Calculated properties

DFT (LDA) gives CuAu-ordered Ga2SbAs an energy of mixing from GaSb and GaAs in the F-43m structure of 28.42 meV/atom.